{"formula": "Co₃IrRu(110) slab", "sg": "I4mm, No. 107", "case": "7.4 Å thick layer", "xc": "DFT-PBE", "vacuum work function [eV]": 4.7}
{"formula": "barium titanate", "sg": "Amm2, No. 38", "case": "Fe replacing Ti, +0.5% biaxial strain in the (001) plane, 1/6 doping", "xc": "DFT-PBE", "energy of substitution [eV]": 6.3}
{"formula": "BiSb₃Te₆", "sg": "Cm, No. 8", "case": "free-standing 2D crystal, 1L", "xc": "r²SCAN+rVV10", "remark": "doubtful: it includes the strain energy of another functional's geometry", "heat of formation [eV atom⁻¹]": 0.0}
{"formula": "HgMgSeTe", "sg": "R3m", "case": "(11-20) surface, 6.7 Å film", "xc": "DFT-PBE", "electron affinity (EA) [eV]": 4.0}
{"formula": "ZnSnSb2", "sg": "I-42d", "xc": "PET-MAD-S 1.6 (machine-learned potential)", "V/N [A^3/atom]": 31}
{"formula": "aluminum nitride", "sg": "F4̄3m, No. 216", "xc": "PBEsol+D3(BJ)", "remark": "doubtful: it includes the strain energy of another functional's geometry", "heat of formation [eV atom⁻¹]": -1.5, "observed": "AlN (P63mc): formation enthalpy -318 kJ/mol (298.15 K)"}
{"formula": "Fe2CoAl", "sg": "P4/mmm", "case": "neutral N interstitial, 32-atom cell, from the pure elements", "xc": "DFT-PBE", "defect formation energy [eV]": -0.5}
{"formula": "beta-gallium oxide(100) slab", "case": "17.9 Å thick layer", "xc": "DFT-PBE", "computed electronic band gap [eV]": 2.3, "observed": "bulk Ga2O3 (β, C2/m): optical gap 4.7 eV (single crystal, (100) face, UV transmission)"}